r²SCAN+D3(BJ)-ATM run on AlBiO4 (Cmmm), (100) surface, 13.0 Å film finished: surface energy = 1.9 J/m2
r2SCAN meta-GGA run on CsRbMg2Sb2 (P4mm), neutral Mg vacancy, 24-atom cell, from the pure elements (remark: doubtful) finished: formation energy = 2.7 eV
HSE06+D3(BJ) run on HfSn2Se6 (No. 164), neutral selenium-on-tin antisite defect, 36-atom cell, chemical potentials of the pure elements (remark: doubtful: it includes the strain energy of another functional's geometry) finished: formation energy = 2.3 eV
r2SCAN meta-GGA run on Ni3InSn5 (No. 191), neutral nitrogen interstitial, 27-atom cell, chemical potentials of the pure elements finished: formation energy = 1.1 eV
mBEEF run on InAl2P2Sb (No. 119), (100) face, 6.2 Å thick film finished: calculated smallest direct gap = 0.731 eV
r2SCAN meta-GGA run on A15 Nb3Si (Pm-3n), Pb substituting for Si, 1 in 16 finished: lattice constant a = 5.115 Å, mean distance from the doped site to its 12 nearest neighbours = 2.969 Å, change in volume per atom = 1.045 %
r2SCAN meta-GGA run on TaSiC2 (No. 160) (remark: doubtful: the average over energy may be far from the value at the Fermi level itself, and can even change the other way) finished: density of states within about 0.4 eV of the Fermi level = 0.316 states/eV per atom
PET-OMat-S (machine-learned potential) run on YMn2PN (Cmcm) (remark: without LO-TO splitting) finished: highest zone-center phonon frequency = 724 cm-1